DFT results

When the (Y_Hf–La_Hf) defect complex in Hf1 O4 Zr1 (space group No. 7) (polar orthorhombic phase, alternating Hf/Zr (001) layers, charge state 0) is calculated with r2SCAN meta-GGA (remark: such values missed their lab check, which had only other elements), the initial-state Zr 3d binding-energy shift from the perfect crystal (one atom 4.8 Å from the defect's centre) is 0.34 eV.

We ran r2SCAN meta-GGA on Al on Zr's site next to Al on Zr's site in monoclinic ZrO2 (space group P21/c) (charge -2) (remark: such values missed their lab check, which had only other elements) and found that its initial-state Zr 3d binding-energy shift from the perfect crystal (one atom 2.8 Å from the defect's centre) is -0.46 eV.